orthorhombic Ti<sub>2</sub>Co<sub>3</sub>Ir intermetallic (space group Pmn2<sub>1</sub>) by HSE (remark: doubtful: it relaxed to a cell whose proportions differ from the given one's by over 8%) → energy of formation -0.17 eV per atom
rhombohedral K<sub>3</sub>NbSeTe<sub>3</sub> (space group R3m) by r²SCAN → lattice constant a 12.20 Å, lattice constant c 7.076 Å
orthorhombic HfTi<sub>2</sub>PtAu<sub>2</sub>Al<sub>3</sub> (space group Amm2) by r²SCAN → density 10.28 g/cm³, mean distance to the nearest neighbour 2.597 Å, lattice constant a 4.009 Å, lattice constant b 11.53 Å, lattice constant c 6.600 Å, mean distance from Ti to its 15 nearest neighbours 3.088 Å
orthorhombic V<sub>3</sub>Cu intermetallic (space group Cmmm) by GGA-PBEsol → volume 12.5 Å³ per atom